Q: What does r2SCAN+rVV10 give for C20H15AuN2Sn (C2/c)?
A: The Pugh's ratio B/G is 3.03, the longitudinal speed of sound is 3.14 km/s, the v_t is 1.50 km/s, the mean sound velocity v_m is 1.69 km/s, the Debye temperature T_D is 223 K and the amorphous limit of the lattice thermal conductivity is 0.67 W m-1 K-1.

Task: estimate the DFT (r2SCAN) result for CoGa2Ir (Fm-3m) (remark: metallic, and in good metals electrons carry most of the heat).
Answer: Pugh's ratio B/G 2.98, longitudinal speed of sound 4.82 km/s, v_t 2.32 km/s, mean sound velocity v_m 2.61 km/s, Debye temperature T_D 330 K and amorphous limit of the lattice thermal conductivity 0.95 W m-1 K-1

Q: What does DFT (r2SCAN) give for V2RuIr5 (Amm2) (remark: metallic, and in good metals electrons carry most of the heat)?
A: The Pugh's ratio B/G is 1.74, the longitudinal speed of sound is 5.85 km/s, the v_t is 3.34 km/s, the mean sound velocity v_m is 3.71 km/s, the Debye temperature T_D is 462 K and the amorphous limit of the lattice thermal conductivity is 1.2 W m-1 K-1.

Q: What does DFT (r2SCAN) give for AlNi3Si (C2/m) (remark: metallic, and in good metals electrons carry most of the heat)?
A: The Pugh's ratio B/G is 2.48, the longitudinal speed of sound is 6.67 km/s, the v_t is 3.41 km/s, the mean sound velocity v_m is 3.82 km/s, the Debye temperature T_D is 511 K and the amorphous limit of the lattice thermal conductivity is 1.5 W m-1 K-1.

Task: estimate the r2SCAN+U result for Ba2MgO14Si4V2 (P1).
Answer: Pugh's ratio B/G 1.91, longitudinal speed of sound 5.87 km/s, v_t 3.26 km/s, mean sound velocity v_m 3.63 km/s, Debye temperature T_D 455 K and amorphous limit of the lattice thermal conductivity 1.2 W m-1 K-1

Q: What does DFT (r2SCAN) give for Hf3Zr3VBi2 (P-62m) (remark: metallic, and in good metals electrons carry most of the heat)?
A: The Pugh's ratio B/G is 2.19, the longitudinal speed of sound is 3.98 km/s, the v_t is 2.12 km/s, the mean sound velocity v_m is 2.37 km/s, the Debye temperature T_D is 250 K and the amorphous limit of the lattice thermal conductivity is 0.57 W m-1 K-1.

Task: estimate the DFT (r2SCAN) result for In7IrO8V (F-43m).
Answer: Pugh's ratio B/G 2.67, longitudinal speed of sound 5.16 km/s, v_t 2.58 km/s, mean sound velocity v_m 2.89 km/s, Debye temperature T_D 345 K and amorphous limit of the lattice thermal conductivity 0.92 W m-1 K-1

Task: estimate the DFT (r2SCAN) result for Al10Ir2Y (Cmcm) (remark: metallic, and in good metals electrons carry most of the heat).
Answer: Pugh's ratio B/G 1.60, longitudinal speed of sound 6.36 km/s, v_t 3.71 km/s, mean sound velocity v_m 4.12 km/s, Debye temperature T_D 486 K and amorphous limit of the lattice thermal conductivity 1.2 W m-1 K-1

Task: estimate the r2SCAN+U+rVV10 result for Cl4FeMn (C2/m).
Answer: Pugh's ratio B/G 3.36, longitudinal speed of sound 3.34 km/s, v_t 1.54 km/s, mean sound velocity v_m 1.73 km/s, Debye temperature T_D 184 K and amorphous limit of the lattice thermal conductivity 0.45 W m-1 K-1

Q: What does DFT (r2SCAN) give for ClInO3Ra2 (P4/nmm)?
A: The Pugh's ratio B/G is 2.09, the longitudinal speed of sound is 3.82 km/s, the v_t is 2.06 km/s, the mean sound velocity v_m is 2.30 km/s, the Debye temperature T_D is 251 K and the amorphous limit of the lattice thermal conductivity is 0.59 W m-1 K-1.

Task: estimate the DFT (r2SCAN) result for HfZr6In (P4/mmm) (remark: metallic, and in good metals electrons carry most of the heat).
Answer: Pugh's ratio B/G 2.28, longitudinal speed of sound 4.47 km/s, v_t 2.35 km/s, mean sound velocity v_m 2.63 km/s, Debye temperature T_D 276 K and amorphous limit of the lattice thermal conductivity 0.63 W m-1 K-1

Q: What does r2SCAN+rVV10 give for P7Rb3S25Ti3 (P63)?
A: The Pugh's ratio B/G is 2.44, the longitudinal speed of sound is 3.21 km/s, the v_t is 1.65 km/s, the mean sound velocity v_m is 1.85 km/s, the Debye temperature T_D is 186 K and the amorphous limit of the lattice thermal conductivity is 0.41 W m-1 K-1.

Q: What does DFT (r2SCAN) give for NbSi4W (C2/m) (remark: metallic, and in good metals electrons carry most of the heat)?
A: The Pugh's ratio B/G is 1.21, the longitudinal speed of sound is 7.48 km/s, the v_t is 4.69 km/s, the mean sound velocity v_m is 5.16 km/s, the Debye temperature T_D is 638 K and the amorphous limit of the lattice thermal conductivity is 1.6 W m-1 K-1.

Q: What does r2SCAN+rVV10 give for C16H12MnN8 (C2/c)?
A: The Pugh's ratio B/G is 3.41, the longitudinal speed of sound is 3.50 km/s, the v_t is 1.61 km/s, the mean sound velocity v_m is 1.81 km/s, the Debye temperature T_D is 242 K and the amorphous limit of the lattice thermal conductivity is 0.75 W m-1 K-1.

Q: What does r2SCAN+U give for YCr(PO4)2 (P-3m1)?
A: The Pugh's ratio B/G is 2.20, the longitudinal speed of sound is 7.41 km/s, the v_t is 3.94 km/s, the mean sound velocity v_m is 4.40 km/s, the Debye temperature T_D is 575 K and the amorphous limit of the lattice thermal conductivity is 1.6 W m-1 K-1.

Task: estimate the DFT (r2SCAN) result for BiInN2Ti4 (P-6m2) (remark: metallic, and in good metals electrons carry most of the heat).
Answer: Pugh's ratio B/G 1.92, longitudinal speed of sound 5.54 km/s, v_t 3.07 km/s, mean sound velocity v_m 3.42 km/s, Debye temperature T_D 413 K and amorphous limit of the lattice thermal conductivity 1.1 W m-1 K-1